{"formula": "Al3 As5 Ga2(100)", "sg": "I-4m2", "case": "8.1 Å thick film", "xc": "rSCAN", "electron affinity [eV]": 4.12}
{"formula": "Ge1 Si5", "sg": "Pm", "xc": "MACE-MPA-0 (machine-learned potential)", "volume [Å³/atom]": 20.9}
{"formula": "Al7 Mg1 P8", "sg": "Fmm2", "case": "pair in the close arrangement", "xc": "GGA-PBEsol", "shortest distance between the two Mg atoms [Å]": 3.785}
{"formula": "Ge4 S1 Se3", "sg": "R3m", "xc": "rVV10", "density [g/cm³]": 4.829, "mean distance to the nearest neighbour [Å]": 2.611, "lattice constant a [Å]": 7.946, "lattice constant c [Å]": 10.56, "mean distance from S to its 3 nearest neighbours [Å]": 2.548, "mean distance from Se to its 3 nearest neighbours [Å]": 2.703}
{"formula": "Ge1 N4 Si1 Sn1", "sg": "Pm", "case": "neutral Ge-on-Si antisite defect (Ge(Si)) (site 1 of 2), simulation box of 28 atoms", "xc": "LDA", "remark": "doubtful", "calculated widest gap near the Fermi level [eV]": 1.625}
{"formula": "β-Si3N4", "sg": "P63/m", "case": "C replacing N (C(N)) (site 1 of 2), with 12.5% carbon", "xc": "GGA-PBE", "lattice constant a [Å]": 7.818, "lattice constant c [Å]": 2.908, "mean distance from the doped site to its 3 nearest neighbours [Å]": 1.846, "change in volume per atom [%]": 2.574}
{"formula": "Br1 Cl1 N2 Zr2", "sg": "R3m", "case": "two-dimensional structure, 1-layer", "xc": "LDA", "energy of formation [eV/atom]": -2.30}
{"formula": "CdHg4Te5", "sg": "I-4m2", "xc": "Stillinger-Weber (force field)", "lowest optical phonon at the zone centre (negative if imaginary) [cm⁻¹]": 30.51}
{"formula": "Al4 Cu1 Rh1", "sg": "I422", "case": "neutral Al-on-Cu antisite defect (Al(Cu)), 24 atoms per supercell, pure elements as reference", "xc": "PW91", "remark": "doubtful: it includes the strain energy of another functional's geometry", "defect formation energy [eV]": 0.45}
{"formula": "antiperovskite Ti3TlN", "case": "neutral N monovacancy (V(N)), 35 atoms per supercell, pure elements as reference", "xc": "SevenNet-l3i5 (machine-learned potential)", "defect formation energy [eV]": 3.46}
{"formula": "In1 O12 Y7", "sg": "Pm", "xc": "GGA-PBEsol", "hole mass (harmonic mean over directions) [m_e]": 1.173}
{"formula": "Ge1 Sn1", "sg": "F-43m", "xc": "GGA-PBEsol", "remark": "doubtful: it includes the strain energy of another functional's geometry", "energy of formation [eV/atom]": 0.04}